Relaxed structures from a DFT study of Zr on B's site at the coherent twin boundary on (111) in BP (F-43m); a rotation twin

They can include metastable forms, forms that only their symmetry keeps from distorting, and reference structures, such as a clean host or a free molecule. Many lattices were held, and may come from another functional. Learned potentials proposed many of the starting structures, and made any amorphous part.

A periodic cell with the fault and a point defect at one site (167 B, 168 P and 1 Zr atoms, charge +1), relaxed in r2SCAN:
336
Lattice="9.6139 -5.5506 0 0 11.1011 0 0 0 36.678" pbc="T T T"
P 7.969 -2.729 1.838
P 4.852 2.822 1.838
P 9.608 -5.535 1.901
P 4.799 -2.753 1.915
P 3.214 0.016 1.9
P 6.408 0.025 1.911
P 1.604 2.803 1.897
P 8.022 2.797 1.915
P 0.001 5.58 1.916
P 3.207 5.58 1.916
P 6.413 5.575 1.911
P 1.604 8.368 1.927
B 9.556 -3.66 2.442
B 3.266 1.89 2.441
B 6.398 -3.678 2.567
B 1.604 -0.875 2.598
B 4.811 -0.906 2.577
B 8.009 -0.899 2.562
B 6.424 1.872 2.567
B 1.604 4.644 2.559
B 8.01 4.644 2.577
B 4.812 4.652 2.562
B 0.011 7.43 2.583
B 3.197 7.43 2.583
P 9.201 -3.588 4.32
P 3.62 1.962 4.32
P 4.814 -0.927 4.546
P 7.991 -0.884 4.535
P 6.485 1.859 4.548
P 1.603 4.63 4.517
P 8.006 4.624 4.546
P 4.829 4.667 4.536
P 6.336 7.409 4.548
P 1.603 -0.81 4.584
P 0.024 7.428 4.552
P 3.182 7.428 4.552
B 3.19 -1.812 5.221
B 6.406 -1.848 5.211
B 9.556 -1.822 5.179
B 4.937 0.9 5.217
B 8.056 0.949 5.207
B 3.264 3.729 5.179
B 6.414 3.703 5.211
B 1.603 6.485 5.215
B 4.764 6.5 5.207
B 7.883 6.451 5.217
B 0.017 9.289 5.221
Zr 1.603 1.757 5.471
P 6.401 -1.871 7.178
P 9.594 -1.891 7.185
P 4.82 0.904 7.19
P 8.019 0.902 7.173
P 3.225 3.659 7.185
P 6.418 3.68 7.178
P 9.608 3.671 7.192
P 1.603 6.455 7.177
P 4.8 6.452 7.173
P 8 6.454 7.19
P 3.211 9.221 7.192
P 1.603 0.757 7.57
B 7.996 -2.805 7.847
B 6.419 -0.025 7.842
B 4.824 2.745 7.847
B 8.014 2.743 7.845
B 0.008 5.525 7.834
B 3.197 5.525 7.834
B 6.401 5.526 7.842
B 1.603 8.303 7.849
B 4.805 8.293 7.845
B 3.277 -0.077 7.944
B 1.603 2.728 7.904
B 9.542 5.474 7.944
P 8.009 -2.806 9.838
P 6.417 -0.03 9.835
P 4.81 2.744 9.838
P 8.01 2.742 9.835
P 0.003 5.521 9.828
P 3.203 5.521 9.828
P 6.403 5.521 9.835
P 1.603 8.3 9.84
P 4.81 8.292 9.835
P 3.243 -0.051 9.909
P 1.603 2.749 9.877
P 9.577 5.5 9.909
B 6.409 -1.88 10.493
B 9.608 -1.876 10.498
B 1.603 0.883 10.522
B 4.828 0.9 10.52
B 8.014 0.894 10.49
B 3.211 3.675 10.498
B 6.41 3.671 10.493
B 9.607 3.652 10.521
B 1.603 6.447 10.489
B 4.804 6.444 10.49
B 7.991 6.45 10.52
B 3.212 9.203 10.521
P 6.409 -1.876 12.455
P 9.611 -1.876 12.458
P 1.603 0.895 12.474
P 4.818 0.903 12.471
P 8.014 0.897 12.454
P 3.207 3.675 12.459
P 6.41 3.674 12.455
P 9.613 3.664 12.471
P 1.603 6.447 12.453
P 4.805 6.448 12.454
P 8.001 6.454 12.471
P 3.206 9.214 12.471
B 9.61 -3.725 13.111
B 4.809 -0.951 13.11
B 8.01 -0.95 13.107
B 3.208 1.825 13.111
B 6.416 1.827 13.113
B 1.602 4.599 13.105
B 4.809 4.6 13.107
B 8.01 4.599 13.11
B 0.001 7.368 13.113
B 3.204 7.368 13.113
B 6.402 7.378 13.113
B 1.603 10.143 13.115
P 9.613 -3.721 15.07
P 4.808 -0.947 15.07
P 8.011 -0.947 15.068
P 3.206 1.83 15.07
P 6.413 1.83 15.071
P 1.603 4.604 15.067
P 4.808 4.604 15.068
P 8.011 4.604 15.07
P 0.001 7.375 15.071
P 3.204 7.375 15.071
P 6.405 7.381 15.071
P 1.602 10.152 15.072
B 8.01 -2.795 15.718
B 3.205 -0.021 15.718
B 6.41 -0.02 15.719
B 1.603 2.755 15.718
B 4.809 2.755 15.718
B 8.014 2.755 15.721
B 0 5.528 15.719
B 3.205 5.528 15.719
B 6.409 5.531 15.719
B 1.602 8.303 15.72
B 4.805 8.305 15.721
B 0 11.081 15.718
P 8.012 -2.791 17.678
P 3.206 -0.016 17.678
P 6.41 -0.016 17.678
P 1.603 2.76 17.678
P 4.808 2.76 17.678
P 8.013 2.76 17.679
P 0.001 5.533 17.678
P 3.205 5.533 17.678
P 6.409 5.535 17.678
P 1.603 8.309 17.679
P 4.807 8.31 17.679
P 0 11.085 17.678
B 6.409 -1.865 18.328
B 1.603 0.91 18.327
B 4.808 0.91 18.327
B 8.013 0.91 18.328
B 0 3.685 18.328
B 3.206 3.685 18.328
B 6.41 3.686 18.328
B 1.603 6.46 18.328
B 4.807 6.461 18.328
B 8.012 6.461 18.327
B 0.001 9.236 18.328
B 3.205 9.236 18.328
P 6.411 -1.86 20.287
P 1.604 0.915 20.286
P 4.809 0.915 20.286
P 8.013 0.915 20.287
P 0.002 3.69 20.287
P 3.206 3.69 20.287
P 6.411 3.69 20.287
P 1.604 6.465 20.287
P 4.808 6.466 20.287
P 8.013 6.466 20.286
P 0.002 9.241 20.287
P 3.206 9.241 20.287
B 4.808 -0.934 20.937
B 8.013 -0.934 20.937
B 0.002 1.841 20.936
B 3.206 1.841 20.936
B 6.411 1.841 20.937
B 1.604 4.616 20.937
B 4.809 4.616 20.937
B 8.013 4.617 20.937
B 0.002 7.392 20.937
B 3.206 7.392 20.937
B 6.411 7.392 20.936
B 1.604 10.167 20.937
P 4.809 -0.929 22.895
P 8.014 -0.929 22.895
P 0.003 1.847 22.895
P 3.207 1.846 22.895
P 6.412 1.847 22.895
P 1.605 4.622 22.895
P 4.81 4.622 22.895
P 8.014 4.622 22.895
P 0.003 7.397 22.895
P 3.207 7.397 22.895
P 6.412 7.397 22.895
P 1.605 10.172 22.895
B 8.014 -2.778 23.545
B 0.003 -0.003 23.545
B 3.207 -0.003 23.545
B 6.412 -0.003 23.545
B 1.605 2.773 23.545
B 4.81 2.773 23.545
B 8.014 2.773 23.545
B 0.003 5.548 23.545
B 3.207 5.548 23.545
B 6.412 5.548 23.545
B 1.605 8.323 23.545
B 4.809 8.323 23.545
P 4.81 -2.773 25.503
P 8.015 -2.772 25.502
P 0.003 0.003 25.502
P 3.208 0.003 25.502
P 6.413 0.003 25.503
P 1.606 2.778 25.502
P 4.81 2.778 25.503
P 8.015 2.778 25.503
P 0.003 5.553 25.503
P 3.208 5.553 25.503
P 6.413 5.553 25.502
P 1.606 8.328 25.502
B 8.015 -4.622 26.154
B 3.208 -1.847 26.155
B 6.412 -1.847 26.155
B 1.606 0.929 26.154
B 4.81 0.929 26.155
B 8.015 0.929 26.154
B 0.003 3.704 26.155
B 3.208 3.704 26.155
B 6.413 3.704 26.155
B 1.606 6.479 26.155
B 4.81 6.479 26.154
B 0.004 9.255 26.154
P 8.015 -4.616 28.136
P 3.207 -1.841 28.136
P 6.412 -1.841 28.136
P 1.606 0.935 28.135
P 4.81 0.935 28.136
P 8.015 0.934 28.136
P 0.003 3.71 28.136
P 3.208 3.71 28.137
P 6.413 3.71 28.136
P 1.606 6.485 28.136
P 4.81 6.485 28.136
P 0.004 9.261 28.136
B 4.81 -2.765 28.792
B 8.015 -2.765 28.793
B 0.004 0.011 28.791
B 3.207 0.011 28.791
B 6.413 0.011 28.792
B 1.606 2.786 28.793
B 4.81 2.786 28.793
B 8.016 2.785 28.792
B 0.003 5.561 28.793
B 3.208 5.561 28.793
B 6.413 5.561 28.792
B 1.606 8.336 28.793
P 4.809 -2.76 30.747
P 8.015 -2.76 30.749
P 0.005 0.016 30.746
P 3.206 0.016 30.746
P 6.412 0.015 30.747
P 1.605 2.791 30.749
P 4.81 2.79 30.749
P 8.016 2.79 30.747
P 0.003 5.566 30.748
P 3.208 5.566 30.748
P 6.413 5.566 30.747
P 1.605 8.34 30.749
B 6.411 -3.685 31.398
B 1.605 -0.909 31.399
B 4.807 -0.908 31.394
B 8.014 -0.909 31.399
B 0.004 1.866 31.4
B 3.207 1.866 31.4
B 6.413 1.866 31.399
B 1.606 4.643 31.399
B 4.811 4.642 31.399
B 8.018 4.642 31.394
B 0.003 7.416 31.401
B 3.207 7.416 31.401
P 4.804 -0.903 33.349
P 8.02 4.647 33.349
P 6.41 -3.68 33.356
P 1.605 -0.906 33.358
P 8.012 -0.904 33.357
P 0.003 1.871 33.359
P 3.207 1.871 33.359
P 6.414 1.871 33.356
P 1.605 4.648 33.357
P 4.812 4.646 33.357
P 0.003 7.42 33.36
P 3.207 7.42 33.36
B 8.013 -4.605 34.006
B 3.206 -1.831 34.01
B 6.402 -1.825 33.998
B 1.605 0.945 34.012
B 4.811 0.945 34.006
B 8.015 0.945 34.013
B 0.003 3.723 34.008
B 3.207 3.723 34.008
B 6.422 3.726 33.998
B 1.605 6.497 34.016
B 4.809 6.496 34.013
B 0.004 9.27 34.01
P 6.393 -1.818 35.949
P 6.43 3.732 35.949
P 8.009 -4.599 35.963
P 3.205 -1.829 35.97
P 9.611 -1.821 35.965
P 1.604 0.945 35.972
P 8.014 0.949 35.974
P 4.813 0.952 35.963
P 3.211 3.729 35.965
P 1.604 6.503 35.978
P 4.809 6.499 35.974
P 0.004 9.272 35.97
B 9.612 -5.53 36.62
B 4.804 -2.752 36.627
B 7.986 -2.736 36.58
B 3.211 0.02 36.62
B 6.409 0.025 36.624
B 1.604 2.8 36.616
B 4.836 2.815 36.58
B 8.019 2.799 36.627
B 0.003 5.577 36.63
B 3.206 5.576 36.63
B 6.414 5.575 36.624
B 1.605 8.355 36.636

A periodic cell with the fault and a point defect at one site (167 B, 168 P and 1 Zr atoms, charge +1), relaxed in r2SCAN:
336
Lattice="9.6139 -5.5506 0 0 11.1011 0 0 0 36.678" pbc="T T T"
P 7.95 -2.76 1.839
P 1.585 8.265 1.84
P 3.196 -0.013 1.902
P 6.387 -0.002 1.916
P 9.594 -0.013 1.912
P 1.586 2.775 1.902
P 4.771 2.755 1.928
P 7.988 2.761 1.917
P 3.191 5.533 1.916
P 6.384 5.538 1.917
P 9.591 5.538 1.898
P 4.785 8.317 1.912
B 9.551 -3.668 2.443
B 1.599 10.106 2.443
B 4.793 -0.936 2.578
B 7.987 -0.924 2.569
B 3.162 1.826 2.6
B 6.38 1.845 2.585
B 9.594 1.835 2.563
B 1.586 4.62 2.578
B 4.787 4.604 2.585
B 7.996 4.617 2.56
B 3.193 7.379 2.569
B 6.386 7.392 2.563
P 9.31 -3.397 4.322
P 1.713 9.762 4.321
P 4.812 -0.928 4.547
P 7.968 -0.864 4.549
P 9.589 1.812 4.537
P 1.601 4.632 4.547
P 8.008 4.624 4.518
P 3.235 7.333 4.549
P 6.363 7.4 4.537
P 3.105 1.793 4.585
P 6.374 1.857 4.553
P 4.795 4.593 4.553
B 7.958 -4.588 5.18
B 6.406 -1.847 5.212
B 9.572 -1.724 5.218
B 4.767 0.921 5.223
B 7.969 0.952 5.208
B 3.18 3.668 5.223
B 6.402 3.697 5.216
B 4.808 6.427 5.208
B 1.604 6.472 5.212
B 0.005 9.187 5.18
B 3.292 9.152 5.219
Zr 0.882 0.509 5.473
P 8.037 -4.588 7.186
P 3.23 -1.85 7.192
P 6.424 -1.832 7.18
P 4.836 0.935 7.193
P 8.029 0.943 7.174
P 0.013 3.722 7.192
P 3.228 3.721 7.193
P 6.427 3.711 7.178
P 1.625 6.479 7.179
P 4.831 6.482 7.174
P 0.046 9.254 7.186
P 1.749 1.009 7.572
B 4.834 -2.77 7.844
B 8.03 -2.746 7.848
B 6.438 0.019 7.846
B 8.03 2.795 7.836
B 0.018 5.571 7.844
B 3.235 5.565 7.846
B 6.435 5.557 7.835
B 1.637 8.327 7.849
B 0.042 0.024 7.905
B 3.308 -0.024 7.946
B 4.827 2.787 7.85
B 1.634 2.876 7.946
P 4.837 -2.767 9.836
P 8.038 -2.758 9.839
P 6.441 0.015 9.837
P 4.831 2.788 9.841
P 8.037 2.792 9.829
P 0.023 5.571 9.836
P 3.234 5.569 9.836
P 6.437 5.563 9.829
P 1.632 8.339 9.839
P 0.024 0.013 9.878
P 3.268 -0.007 9.911
P 1.628 2.833 9.91
B 8.031 -4.608 10.5
B 3.238 -1.856 10.521
B 6.436 -1.836 10.494
B 1.64 0.946 10.524
B 4.853 0.943 10.522
B 8.038 0.943 10.492
B 0.012 3.731 10.521
B 3.244 3.73 10.522
B 6.435 3.715 10.491
B 1.629 6.49 10.494
B 4.836 6.489 10.492
B 0.026 9.258 10.5
P 8.033 -4.611 12.46
P 3.23 -1.849 12.472
P 6.432 -1.837 12.456
P 1.629 0.939 12.476
P 4.841 0.941 12.473
P 8.036 0.94 12.456
P 0.015 3.72 12.472
P 3.237 3.719 12.473
P 6.435 3.714 12.455
P 1.626 6.487 12.456
P 4.833 6.487 12.456
P 0.024 9.261 12.46
B 6.431 -3.687 13.108
B 1.626 -0.917 13.113
B 4.832 -0.914 13.112
B 8.029 -0.908 13.114
B 0.02 1.865 13.112
B 3.234 1.865 13.116
B 6.438 1.866 13.115
B 1.625 4.639 13.112
B 4.836 4.64 13.115
B 8.035 4.638 13.106
B 0.024 7.411 13.108
B 3.229 7.405 13.114
P 6.428 -3.69 15.069
P 1.621 -0.917 15.072
P 4.827 -0.916 15.071
P 8.028 -0.913 15.072
P 0.018 1.861 15.072
P 3.226 1.861 15.074
P 6.432 1.862 15.073
P 1.621 4.637 15.071
P 4.83 4.637 15.073
P 8.031 4.636 15.068
P 0.02 7.41 15.069
P 3.225 7.406 15.072
B 4.825 -2.767 15.72
B 8.028 -2.765 15.72
B 0.018 0.009 15.719
B 3.223 0.009 15.72
B 6.427 0.011 15.722
B 1.621 2.785 15.72
B 4.828 2.786 15.722
B 8.032 2.786 15.721
B 0.018 5.56 15.72
B 3.224 5.558 15.722
B 6.43 5.561 15.721
B 1.621 8.333 15.72
P 4.821 -2.769 17.679
P 8.025 -2.768 17.679
P 0.014 0.007 17.679
P 3.219 0.007 17.679
P 6.423 0.008 17.681
P 1.616 2.782 17.679
P 4.822 2.783 17.681
P 8.027 2.783 17.68
P 0.014 5.558 17.679
P 3.219 5.556 17.681
P 6.425 5.558 17.68
P 1.617 8.332 17.679
B 8.025 -4.619 18.329
B 3.218 -1.844 18.329
B 6.422 -1.844 18.329
B 1.615 0.931 18.328
B 4.82 0.932 18.33
B 8.025 0.932 18.329
B 0.013 3.707 18.329
B 3.218 3.706 18.33
B 6.423 3.707 18.33
B 1.616 6.481 18.329
B 4.821 6.482 18.329
B 0.014 9.257 18.329
P 8.021 -4.622 20.288
P 3.214 -1.847 20.288
P 6.418 -1.847 20.288
P 1.611 0.929 20.288
P 4.816 0.929 20.289
P 8.021 0.929 20.288
P 0.009 3.704 20.288
P 3.214 3.704 20.288
P 6.419 3.704 20.288
P 1.612 6.479 20.288
P 4.816 6.479 20.288
P 0.01 9.255 20.288
B 6.417 -3.697 20.938
B 1.611 -0.922 20.938
B 4.815 -0.922 20.938
B 8.02 -0.922 20.938
B 0.008 1.853 20.938
B 3.213 1.853 20.938
B 6.417 1.853 20.938
B 1.61 4.628 20.938
B 4.815 4.628 20.938
B 8.02 4.629 20.938
B 0.008 7.404 20.938
B 3.213 7.404 20.938
P 6.413 -3.7 22.897
P 1.607 -0.924 22.896
P 4.811 -0.925 22.897
P 8.016 -0.924 22.897
P 0.004 1.851 22.897
P 3.209 1.851 22.897
P 6.414 1.851 22.897
P 1.606 4.626 22.897
P 4.811 4.626 22.897
P 8.016 4.626 22.897
P 0.004 7.401 22.897
P 3.209 7.401 22.897
B 4.81 -2.775 23.547
B 8.015 -2.775 23.547
B 0.003 0 23.547
B 3.208 0 23.547
B 6.412 0 23.547
B 1.605 2.775 23.547
B 4.81 2.775 23.547
B 8.015 2.775 23.547
B 0.003 5.551 23.547
B 3.208 5.55 23.547
B 6.412 5.55 23.547
B 1.606 8.326 23.547
P 8.011 -2.777 25.504
P 3.204 -0.002 25.504
P 6.409 -0.002 25.504
P 1.602 2.773 25.504
P 4.806 2.774 25.504
P 8.011 2.774 25.504
P 0 5.549 25.504
P 3.204 5.548 25.504
P 6.409 5.548 25.504
P 1.602 8.324 25.504
P 4.807 8.324 25.504
P -0.001 11.099 25.504
B 6.408 -1.852 26.156
B 9.612 -1.853 26.156
B 1.6 0.922 26.155
B 4.805 0.923 26.156
B 8.01 0.923 26.156
B 3.203 3.698 26.156
B 6.408 3.698 26.156
B 9.613 3.698 26.156
B 1.601 6.473 26.156
B 4.805 6.473 26.156
B 8.01 6.473 26.156
B 3.203 9.249 26.156
P 6.403 -1.855 28.138
P 9.607 -1.855 28.138
P 1.595 0.92 28.136
P 4.8 0.921 28.138
P 8.005 0.92 28.137
P 3.198 3.695 28.138
P 6.403 3.696 28.138
P 9.608 3.695 28.138
P 1.596 6.471 28.138
P 4.801 6.471 28.137
P 8.005 6.471 28.138
P 3.198 9.246 28.138
B 8.004 -2.781 28.795
B 3.196 -0.004 28.793
B 6.402 -0.004 28.794
B 9.607 -0.005 28.793
B 1.595 2.769 28.793
B 4.8 2.77 28.795
B 8.004 2.77 28.794
B 3.198 5.545 28.794
B 6.402 5.545 28.794
B 9.606 5.545 28.794
B 1.595 8.321 28.795
B 4.8 8.321 28.793
P 3.192 -0.006 30.747
P 6.398 -0.006 30.748
P 9.603 -0.008 30.748
P 1.591 2.766 30.747
P 8 2.768 30.749
P 3.194 5.543 30.748
P 6.398 5.544 30.749
P 4.795 8.319 30.748
P 8.001 -2.782 30.75
P 4.796 2.769 30.75
P 9.602 5.543 30.75
P 1.591 8.319 30.75
B 9.602 -3.708 31.402
B 4.793 -0.93 31.396
B 7.999 -0.931 31.4
B 3.193 1.843 31.401
B 6.398 1.844 31.402
B 9.602 1.842 31.401
B 1.591 4.615 31.396
B 4.796 4.619 31.402
B 7.999 4.618 31.401
B 3.194 7.393 31.4
B 6.397 7.394 31.4
B 1.59 10.169 31.402
P 9.598 -3.71 33.36
P 4.787 -0.93 33.35
P 7.994 -0.932 33.358
P 3.19 1.842 33.36
P 6.394 1.842 33.361
P 9.598 1.839 33.358
P 1.588 4.611 33.35
P 4.792 4.617 33.361
P 7.994 4.615 33.359
P 3.19 7.389 33.358
P 6.392 7.393 33.358
P 1.586 10.167 33.36
B 6.384 -1.853 33.999
B 9.598 -1.858 34.007
B 1.587 0.916 34.014
B 4.792 0.917 34.012
B 7.995 0.916 34.015
B 3.19 3.691 34.011
B 6.392 3.691 34.017
B 9.595 3.69 34.009
B 1.587 6.455 33.999
B 4.791 6.466 34.014
B 7.993 6.465 34.01
B 3.19 9.241 34.007
P 9.59 -1.859 35.964
P 6.374 -1.849 35.95
P 1.586 0.916 35.973
P 4.789 0.917 35.971
P 7.992 0.915 35.976
P 3.189 3.689 35.971
P 6.387 3.688 35.98
P 9.593 3.684 35.967
P 1.585 6.445 35.95
P 4.788 6.465 35.975
P 7.986 6.467 35.967
P 3.185 9.235 35.964
B 7.965 -2.77 36.582
B 3.191 -0.013 36.621
B 6.388 -0.006 36.628
B 9.595 -0.013 36.625
B 1.584 2.77 36.621
B 4.783 2.762 36.638
B 7.99 2.764 36.632
B 3.188 5.536 36.628
B 6.389 5.539 36.632
B 9.594 5.54 36.618
B 1.583 8.284 36.582
B 4.786 8.317 36.625

A periodic cell with the fault and a point defect at one site (167 B, 168 P and 1 Zr atoms, charge +1), relaxed in r2SCAN:
336
Lattice="9.6139 -5.5506 0 0 11.1011 0 0 0 36.678" pbc="T T T"
P 7.98 -2.757 1.912
P 6.412 0.004 1.934
P 9.611 -0.003 1.934
P 4.842 2.794 1.911
P 8.017 2.771 1.934
P 3.212 5.548 1.934
P 6.41 5.555 1.934
P 1.604 8.286 1.911
P 4.805 8.321 1.934
P 3.228 -0.014 1.958
P 1.604 2.8 1.958
P 9.594 5.537 1.958
B 9.552 -3.665 2.583
B 4.824 -0.935 2.606
B 8.006 -0.915 2.598
B 6.424 1.85 2.598
B 9.61 1.838 2.597
B 3.27 1.886 2.583
B 1.604 4.642 2.606
B 4.816 4.635 2.598
B 7.999 4.616 2.606
B 3.213 7.388 2.598
B 6.398 7.4 2.598
B 1.604 10.101 2.583
Zr 1.605 0.924 4.331
P 9.211 -3.468 4.539
P 3.612 2.083 4.539
P 1.604 9.707 4.54
P 4.817 -0.931 4.563
P 7.971 -0.87 4.565
P 9.589 1.784 4.565
P 6.481 1.858 4.565
P 1.604 4.634 4.563
P 8.005 4.62 4.563
P 4.852 4.68 4.565
P 3.233 7.334 4.565
P 6.342 7.409 4.565
B 6.407 -1.849 5.225
B 9.562 -1.731 5.244
B 4.94 0.91 5.244
B 8.014 0.924 5.229
B 9.539 3.593 5.244
B 6.415 3.702 5.225
B 3.26 3.82 5.244
B 1.604 6.47 5.225
B 4.809 6.475 5.229
B 7.883 6.461 5.244
B 3.284 9.143 5.244
P 1.604 0.924 7.059
P 6.408 -1.85 7.188
P 9.608 -1.838 7.192
P 4.824 0.924 7.192
P 8.013 0.924 7.19
P 3.214 3.713 7.192
P 6.413 3.701 7.188
P 9.607 3.687 7.192
P 1.604 6.472 7.188
P 4.809 6.475 7.19
P 7.998 6.475 7.192
P 3.214 9.237 7.192
B 8.009 -2.774 7.838
B 0.01 0.004 7.796
B 3.198 0.004 7.796
B 6.417 -0.003 7.847
B 1.604 2.765 7.796
B 4.813 2.777 7.837
B 8.008 2.77 7.848
B 6.405 5.548 7.848
B 0 5.556 7.848
B 3.208 5.556 7.848
B 1.604 8.32 7.837
B 4.814 8.321 7.848
P 4.81 -2.777 9.828
P 8.012 -2.775 9.822
P 0.005 0.002 9.797
P 3.202 0.002 9.797
P 6.412 -0.001 9.828
P 1.604 2.771 9.797
P 4.809 2.775 9.822
P 8.011 2.774 9.828
P 6.409 5.549 9.828
P 0.002 5.552 9.828
P 3.206 5.552 9.828
P 1.603 8.324 9.822
B 8.016 -4.627 10.471
B 6.411 -1.851 10.482
B 3.205 -1.847 10.471
B 1.603 0.925 10.46
B 4.805 0.923 10.471
B 8.013 0.924 10.484
B 0.004 3.698 10.471
B 3.203 3.698 10.471
B 6.409 3.699 10.482
B 1.604 6.476 10.482
B 4.808 6.475 10.484
B 0.001 9.254 10.471
P 8.015 -4.626 12.433
P 6.411 -1.851 12.44
P 3.205 -1.848 12.433
P 1.603 0.925 12.426
P 4.805 0.924 12.433
P 8.012 0.925 12.441
P 0.003 3.699 12.434
P 3.203 3.699 12.434
P 6.409 3.7 12.44
P 1.603 6.477 12.44
P 4.808 6.476 12.441
P 0.001 9.254 12.433
B 6.412 -3.701 13.088
B 1.603 -0.923 13.085
B 4.807 -0.925 13.087
B 8.014 -0.926 13.088
B 0.002 1.849 13.085
B 3.203 1.849 13.085
B 6.408 1.849 13.088
B 1.603 4.625 13.087
B 4.806 4.624 13.088
B 8.013 4.626 13.087
B 0.001 7.403 13.088
B 3.205 7.403 13.088
P 1.603 -0.924 15.048
P 4.807 -0.925 15.05
P 0.001 1.85 15.048
P 3.204 1.85 15.048
P 1.603 4.626 15.05
P 8.012 4.626 15.05
P 6.411 -3.701 15.05
P 8.013 -0.925 15.05
P 6.409 1.85 15.05
P 4.806 4.625 15.05
P 0 7.403 15.05
P 3.205 7.402 15.05
B 4.808 -2.775 15.702
B 8.013 -2.776 15.702
B 0 0 15.702
B 3.205 0 15.702
B 6.41 0 15.702
B 1.603 2.775 15.702
B 4.806 2.775 15.702
B 8.011 2.776 15.702
B 0.001 5.551 15.702
B 3.204 5.551 15.702
B 6.409 5.55 15.702
B 1.603 8.327 15.702
P 4.808 -2.775 17.664
P 8.013 -2.775 17.664
P 0 0.001 17.664
P 3.205 0.001 17.664
P 6.41 0 17.664
P 1.603 2.776 17.664
P 4.806 2.775 17.664
P 8.011 2.776 17.664
P 0 5.551 17.664
P 3.205 5.551 17.664
P 6.409 5.551 17.664
P 1.603 8.327 17.664
B 8.012 -4.625 18.317
B 3.205 -1.85 18.317
B 6.41 -1.85 18.317
B 1.602 0.926 18.317
B 4.807 0.925 18.317
B 8.012 0.926 18.317
B 0 3.701 18.317
B 3.204 3.701 18.317
B 6.409 3.701 18.317
B 1.602 6.477 18.317
B 4.807 6.476 18.317
B 0 9.252 18.317
P 8.012 -4.625 20.279
P 3.205 -1.849 20.279
P 6.41 -1.85 20.279
P 1.602 0.926 20.279
P 4.807 0.926 20.279
P 8.012 0.926 20.279
P 0 3.701 20.279
P 3.205 3.701 20.279
P 6.409 3.701 20.279
P 1.603 6.477 20.279
P 4.807 6.476 20.279
P 0 9.252 20.279
B 6.409 -3.7 20.932
B 1.602 -0.924 20.932
B 4.807 -0.925 20.932
B 8.012 -0.924 20.932
B 0 1.851 20.932
B 3.205 1.851 20.932
B 6.409 1.851 20.932
B 1.602 4.626 20.932
B 4.807 4.626 20.932
B 8.011 4.626 20.932
B 0 7.401 20.932
B 3.205 7.402 20.932
P 6.409 -3.7 22.894
P 1.602 -0.925 22.894
P 4.807 -0.925 22.894
P 8.012 -0.925 22.894
P 0 1.851 22.894
P 3.205 1.851 22.894
P 6.409 1.851 22.894
P 1.603 4.626 22.894
P 4.807 4.626 22.894
P 8.012 4.626 22.894
P 0 7.401 22.894
P 3.205 7.401 22.894
B 4.807 -2.775 23.547
B 8.012 -2.775 23.547
B 0 0 23.547
B 3.205 0 23.547
B 6.409 0 23.547
B 1.602 2.776 23.547
B 4.807 2.776 23.547
B 8.012 2.776 23.547
B 0 5.551 23.547
B 3.205 5.551 23.547
B 6.409 5.551 23.547
B 1.602 8.326 23.547
P 4.807 -2.775 25.508
P 8.012 -2.775 25.508
P 0 0 25.507
P 3.205 0 25.507
P 6.41 0 25.508
P 1.603 2.776 25.507
P 4.807 2.776 25.508
P 8.012 2.776 25.508
P 0 5.551 25.508
P 3.205 5.551 25.508
P 6.41 5.551 25.508
P 1.603 8.326 25.508
B 8.012 -4.625 26.163
B 3.205 -1.85 26.163
B 6.41 -1.85 26.163
B 1.603 0.925 26.162
B 4.807 0.925 26.162
B 8.012 0.925 26.162
B 0 3.701 26.162
B 3.205 3.701 26.162
B 6.409 3.701 26.163
B 1.602 6.476 26.163
B 4.807 6.476 26.162
B 0 9.251 26.162
P 8.012 -4.626 28.148
P 3.205 -1.85 28.148
P 6.41 -1.85 28.148
P 1.603 0.925 28.146
P 4.807 0.925 28.148
P 8.012 0.925 28.147
P 0.001 3.7 28.148
P 3.205 3.701 28.147
P 6.409 3.7 28.148
P 1.603 6.476 28.148
P 4.808 6.476 28.147
P 0 9.251 28.147
B 4.808 -2.775 28.807
B 8.013 -2.776 28.807
B 0.001 0 28.806
B 3.205 0 28.806
B 6.41 0 28.807
B 1.603 2.775 28.806
B 4.807 2.775 28.807
B 8.012 2.775 28.807
B 0.001 5.551 28.807
B 3.205 5.551 28.807
B 6.41 5.55 28.807
B 1.603 8.326 28.807
P 4.808 -2.776 30.765
P 8.013 -2.776 30.766
P 0.001 0 30.764
P 3.205 0 30.764
P 6.41 0 30.765
P 1.603 2.774 30.764
P 4.807 2.775 30.766
P 8.012 2.775 30.765
P 0.001 5.55 30.765
P 3.205 5.551 30.765
P 6.41 5.55 30.765
P 1.603 8.326 30.766
B 6.411 -3.701 31.42
B 1.603 -0.925 31.42
B 4.807 -0.925 31.418
B 8.013 -0.926 31.42
B 0.002 1.849 31.42
B 3.205 1.85 31.42
B 6.41 1.849 31.42
B 1.604 4.624 31.418
B 4.807 4.625 31.42
B 8.014 4.626 31.418
B 0.001 7.401 31.42
B 3.206 7.401 31.42
P 6.411 -3.701 33.381
P 1.604 -0.925 33.382
P 4.806 -0.925 33.377
P 8.013 -0.926 33.381
P 0.002 1.849 33.382
P 3.205 1.849 33.382
P 6.41 1.849 33.381
P 1.604 4.623 33.377
P 4.808 4.625 33.381
P 8.015 4.626 33.377
P 0.001 7.4 33.381
P 3.206 7.4 33.381
B 8.015 -4.627 34.036
B 3.206 -1.848 34.036
B 6.407 -1.849 34.03
B 1.604 0.925 34.039
B 4.806 0.924 34.036
B 8.013 0.925 34.036
B 0.003 3.698 34.036
B 3.204 3.698 34.036
B 6.414 3.702 34.03
B 1.604 6.471 34.03
B 4.808 6.475 34.036
B 0.002 9.253 34.036
P 8.012 -4.624 36
P 9.613 -1.851 36
P 6.402 -1.846 35.987
P 1.604 0.924 36.004
P 4.81 0.927 36
P 8.013 0.924 35.996
P 3.209 3.699 35.999
P 6.42 3.705 35.987
P 1.604 6.465 35.987
P 4.809 6.475 35.996
P 0.003 9.248 36
P 3.205 9.248 35.999
B 8 -2.768 36.639
B 4.822 2.782 36.639
B 1.604 8.31 36.639
B 4.807 -2.775 36.652
B 0.007 0.002 36.66
B 3.201 0.002 36.66
B 6.409 0.001 36.652
B 1.604 2.769 36.66
B 8.016 2.775 36.652
B 0.001 5.548 36.652
B 3.207 5.547 36.652
B 6.413 5.551 36.652
